Calculated properties

Measurements on MgSiP2 (chalcopyrite, I-42d) find a band gap of 2.03 eV (298 K, pseudodirect, E perpendicular to c, photoconductivity). magnesium silicon phosphide (MgSiP2) (P41212, no. 92) was studied in hybrid DFT (HSE06), where its calculated E_g^dir equals 2.35 eV. Within DFT (r2SCAN), Pd16Se3 (C222) is found to have a bulk modulus K of 94 GPa.